Calculated properties

We ran HSE06 on the (010) surface plane of Al4As2InSb3 in Cm (film thickness 8.5 Å) and found that its theoretical smallest direct gap is 1.697 eV. We ran SevenNet-l3i5 (machine-learned potential) on NbVC in Pnma and found that its average volume per atom is 13 Å^3/atom. We ran r²SCAN on the Zn_Al defect (10-fold site) in Al8ScV4 in I4/mmm (substitution level 1/16) and found that its substitution energy E_sub is 0.7 eV. When the Mn_Cu defect in chalcopyrite CuInTe2 (substitution level 1/10) is calculated with r²SCAN, the unit-cell parameter a is 6.269 Å, the unit cell dimension c is 12.57 Å, the average of the 4 shortest interatomic distances from the doping site is 2.730 Å and the change in cell volume per atom is 1.877 %. We ran rMS-RPBEl on the V_Cr^{0} defect in CrFe3Ta2 in R-3m (calculated in a cell of 24 atoms) and found that its density of states within about 0.4 eV of the Fermi energy is 0.988 states/eV per atom, its degree of spin polarisation around EF is 9.44 %, its total magnetic moment per cell is 22.08 μB and its highest spin moment of any atom is 1.973 μB. When the (110) surface plane of Fe2Mn2Ni3Pd in P4/mmm (film thickness 9.3 Å) is calculated with PBEsol, the mean distance to the closest neighbouring atom is 2.438 Å, the geometric slab thickness excluding atomic radii is 7.858 Å and the shortest interatomic distance is 2.367 Å. We ran HSE06 on the (10-10) surface plane of Al2O6PbZr in P-3m1 (film thickness 9.0 Å) and found that its mean distance to the closest neighbouring atom is 1.885 Å, its geometric slab thickness excluding atomic radii is 8.207 Å and its shortest interatomic distance is 1.690 Å. We ran N12 on the (110) surface plane of GaPd2SbTi2 in I-42d (film thickness 4.3 Å) and found that its surface energy per unit area is 1.5 J m-2.